DFT results

Crystal; Symmetry; Functional; Result
tetragonal NiIn2; P4/mmm; r²SCAN; formation energy per atom -0.14 eV/atom
Si: silicon with 1 C added and 3 Si removed, in charge state −2, structure e96441; -; our DFT code (PBEsol); total energy change from the initial state -0.08 eV
ilmenite-type NaNbO3; R-3; r²SCAN+U, scaled to measurement; r2SCAN+U ²E → ⁴A₂ transition energy of Mn⁴⁺ 1.84 eV
hexagonal RaAuSb(10-12) surface; P63/mmc; r²SCAN+rVV10; vacuum work function 3.24 eV
BaLaAl; Cmcm; GGA-PBE; net spin moment 0.00 μB per atom
GaP with 1×10¹³ cm⁻³ Mg at +0.6% strain; -; VASP (PBEsol); "impurity binding energy 42.7 meV; RMS radius 2.61 nm; freeze-out temperature T_f 49.4 K"
orthorhombic ThRu2B2(101) surface; Fddd; r²SCAN; surface energy σ 2.11 J/m2
L12 LaPd3; -; BEEF-vdW; "volumetric mass density 9.75 g/cm^3; electronic DOS g(E_F) 0.25 per eV per atom"
tetragonal Gd2Cu2In; P4/mbm; r²SCAN; "volumetric mass density 8.56 g/cm^3; energy relative to the most stable decomposition products -23 meV per atom; cohesion energy 4.03 eV/atom; electronic DOS g(E_F) 0.48 per eV per atom"
tetragonal Pd4PtSnP; P4/mmm; r²SCAN; net spin moment 0.00 μB per atom
orthorhombic Ba2CdAs2; Pmmn; HSE; calculated smallest direct band-gap energy E_g,dir 0.99 eV
rhombohedral NbAsS2; R-3m; r²SCAN+rVV10; formation energy per atom -0.90 eV/atom